DFT results

Task: estimate the r2SCAN+rVV10 result for Sn(NMe2)4 adsorbed on bare GaAs(110) (coverage 0.74 per nm², intact) (remark: partly dissociated, with a bond stretched by over 18%).
Answer: shortest bond from adsorbate Sn to surface As 2.65 Å, shortest bond from adsorbate N to surface Ga 2.02 Å, largest change in Sn-N bond length on adsorption 0.512 Å, largest change in C-N bond length on adsorption -0.021 Å and largest change in C-H bond length on adsorption -0.016 Å